Computed values

| Crystal | Symmetry | Case | Functional | Remark | Surface energy [J m-2] | expt. |
|---|---|---|---|---|---|---|
| MoNi3 | Pmmn | (100) surface, 4.1 Å film | DFT (PBE) | doubtful: it includes the strain energy of another functional's geometry | 2.16 | - |
| trigonal barium disilicide | #164 | (11-20) surface, 4.0 Å film | DFT (PBEsol) | - | 0.71 | - |
| orthorhombic SnSeS | #74 | (110) surface, 5.3 Å film | DFT (PBEsol) | - | 0.33 | - |
| hexagonal TaNbN₂ | #187 | (11-20) surface, 5.9 Å film | DFT-LDA | doubtful: it includes the strain energy of another functional's geometry | 3.71 | - |
| monoclinic FeCo₄ | #12 | (001) surface, 5.3 Å film | DFT (PBEsol) | - | 2.95 | - |
| dhcp silver | - | (0001) surface, 7.0 Å film | RPBE | doubtful: it includes the strain energy of another functional's geometry | 0.55 | Ag (Fm-3m): mean surface energy = 1.14 J/m² (crystal-vapour) |
| α-Sr2VO4 | I4/mmm | (001) surface, 6.3 Å film | DFT (PBE) | doubtful: it includes the strain energy of another functional's geometry | 0.58 | - |
| tetragonal AgCuAl | #107 | (100) surface, 14.2 Å film | DFT (PBE) | - | 1.25 | - |
| tetragonal Pb₅SeTe₄ | #139 | (110) surface, 12.8 Å film | r²SCAN+rVV10 | doubtful: it includes the strain energy of another functional's geometry | 0.26 | - |
| rhombohedral PtTe | #166 | (10-11) surface, 10.1 Å film | DFT (PBE) | doubtful: it includes the strain energy of another functional's geometry | 0.67 | - |
| Pb3S2Se | P-3m1 | (11-20) surface, 6.4 Å film | DFT (PBE) | - | 0.52 | - |
| CoCuAl | F-43m | (110) surface, 3.9 Å film | DFT (PBEsol) | doubtful: it includes the strain energy of another functional's geometry | 1.61 | - |
| monoclinic Ru₂GeSi | #4 | (001) surface, 14.3 Å film | DFT-LDA | doubtful: it includes the strain energy of another functional's geometry | 2.60 | - |
| tetragonal LaPtGe | #109 | (110) surface, 6.0 Å film | PET-OMat-S (machine-learned potential) | - | 0.93 | - |
| PtNiSi2 | Pmn21 | (100) surface, 3.5 Å film | DFT (PBE) | - | 1.53 | - |
| cubic TiCoBi | #216 | (110) surface, 8.4 Å film | DFT-LDA | doubtful: it includes the strain energy of another functional's geometry | 1.75 | - |
| cubic RhAl₃ | #221 | (111) surface, 8.9 Å film | MACE-MPA-0 (machine-learned potential) | - | 0.84 | - |
| tetragonal Pb₃STe₂ | #139 | (100) surface, 6.7 Å film | DFT-LDA | doubtful: it includes the strain energy of another functional's geometry | 0.59 | - |
| tetragonal γ-lithium aluminate | - | (001) surface, 4.7 Å film | LAK | doubtful: it includes the strain energy of another functional's geometry | 1.87 | - |
| tetragonal In₃P₂As | #119 | (100) surface, 8.5 Å film | LAK | doubtful: it includes the strain energy of another functional's geometry | 0.67 | - |
| D0a NbNi₃ | - | (100) surface, 6.4 Å film | MACE-MPA-0 (machine-learned potential) | - | 2.17 | - |
| rhombohedral PdPtF₆ | #148 | (11-20) surface, 10.5 Å film | DFT (PBE) | - | 0.37 | - |
| thortveitite-type Cd2As2O7 | C2/m | (110) surface, 16.4 Å film | DFT-LDA | doubtful: it includes the strain energy of another functional's geometry | 0.68 | - |
| rhombohedral zinc silicon nitride (ZnSiN₂) | #160 | (11-20) surface, 9.2 Å film | DFT (PBE) | - | 0.92 | - |